Q: What does r2SCAN+D4 give for stibnite Sb2S3?
A: The holes' least distance to the next band, among the states near their edge is 0.00 eV, the hole mass in the lightest direction is 0.82 mₑ, the hole mass in the heaviest direction is 1.87 mₑ, the holes' distance to the next band at their edge is 0.17 eV, the distance from the electrons' edge to the other spin's is 0.00 eV and the distance from the holes' edge to the other spin's is 0.00 eV.

Q: What does r2SCAN+U give for In3CrO6 in R3?
A: The holes' least distance to the next band, among the states near their edge is 0.07 eV, the hole mass in the lightest direction is 3.99 mₑ, the hole mass in the heaviest direction is 24.73 mₑ, the holes' distance to the next band at their edge is 0.27 eV, the distance from the electrons' edge to the other spin's is 0.07 eV and the distance from the holes' edge to the other spin's is 0.98 eV.

Q: What does r2SCAN+D4 give for BiCl3 in R32, No. 155?
A: The holes' least distance to the next band, among the states near their edge is 0.47 eV, the hole mass in the lightest direction is 0.67 mₑ, the hole mass in the heaviest direction is 0.83 mₑ, the holes' distance to the next band at their edge is 0.86 eV, the mean mass of the heavier carrier is 0.72 mₑ and the ratio of the heavier carrier's mean mass to the lighter one's is 1.07.

Q: What does r2SCAN+U+rVV10 give for TlMnCrCl6 in F-43m?
A: The holes' least distance to the next band, among the states near their edge is 0.00 eV, the hole mass in the lightest direction is 1.90 mₑ, the hole mass in the heaviest direction is 1.90 mₑ and the holes' distance to the next band at their edge is 0.27 eV.

Task: estimate the r2SCAN+D4 result for NbS2Br2 in P-1.
Answer: holes' least distance to the next band, among the states near their edge 0.71 eV, hole mass in the lightest direction 1.47 mₑ, hole mass in the heaviest direction 10.59 mₑ, holes' distance to the next band at their edge 1.13 eV, distance from the electrons' edge to the other spin's 0.00 eV and distance from the holes' edge to the other spin's 0.00 eV

Q: What does r2SCAN+D4 give for alpha-As2Te3 in C2/m?
A: The holes' least distance to the next band, among the states near their edge is 0.20 eV, the hole mass in the lightest direction is 0.19 mₑ, the hole mass in the heaviest direction is 2.55 mₑ, the holes' distance to the next band at their edge is 0.55 eV and the mean mass of the heavier carrier is 0.36 mₑ.
Measurements on it find a hole mass of 0.5 m_e.

Q: What does r2SCAN+D4 give for rhombohedral BiI3 in R-3, No. 148?
A: The holes' least distance to the next band, among the states near their edge is 0.01 eV, the hole mass in the lightest direction is 2.13 mₑ, the hole mass in the heaviest direction is 2.78 mₑ, the holes' distance to the next band at their edge is 0.20 eV and the mean hole mass within the layers is 2.13 mₑ.

Task: estimate the r2SCAN+rVV10 result for InGa2AlSb4 in Pmn21.
Answer: holes' least distance to the next band, among the states near their edge 0.07 eV and contrast between the electrons' and the holes' directions 16.6